- WN2 in P-6m2: DFT-PBE theoretical band gap 1.15 eV
- Al2AsIn2P2Sb in Pm, no. 6: DFT-PBE theoretical band gap 0.32 eV
- BiGe2SbSe5 in Cm, no. 8: DFT-HSE06 theoretical band gap 0.36 eV
- Li2GaAlO4 in C2/m: HSE06@PBE theoretical band gap 6.58 eV